## amorphous In-Ga-Zn oxide (In:Ga:Zn = 3:1:2), O atom (bonded to 2 In and 1 Zn; 3.22 Å from the defect) at an O vacancy (charge 0; the missing O was bonded to 1 In, 1 Ga and 2 Zn; nearest metals Ga at 1.7 Å, Zn at 1.8 Å, Zn at 1.9 Å, In at 2.6 Å and Ga at 3.3 Å)
LAK on r2SCAN geometries results
remark: such values missed their lab check; a learned potential made the glass
C_Q(¹⁷O): 4.20 MHz

## gas-phase reaction Ga(NMe2)2(OiPr) → Ga(NMe2)(OiPr) + NMe2
r2SCAN-D4//PBE0-D3(BJ) results
remark: not checked against measurements
bond dissociation enthalpy at 298 K: 268.5 kJ mol⁻¹

## CSi (P63mc, hexagonal), (0001) intrinsic stacking fault with ...ABABCBCB... stacking
HSE06 on r2SCAN geometries results
change in electron potential energy across the fault in the direction of the cation face: -0.127 eV

## otherwise Cl-terminated Si(001)-(2×1), reaction CH3* + H* → CH4(g) (recombinative desorption) at the two atoms of one dimer (Si-CH3 and Si-H), in-plane supercell area of 2.36 nm²
transition-state theory on HSE06-D3(BJ)//r2SCAN+rVV10 with a ωB97M-V cluster correction results
remark: r2SCAN+rVV10 missed its lab check on barriers; the reference surface relaxed to a lower form
log10 of the barrier-crossing rate constant (k in s⁻¹) at 400 °C: -8.7
log10 of the barrier-crossing rate constant (k in s⁻¹) at 600 °C: -3.5
log10 of the barrier-crossing rate constant (k in s⁻¹) at 800 °C: -0.2
log10 of the barrier-crossing rate constant (k in s⁻¹) at 1000 °C: 2.0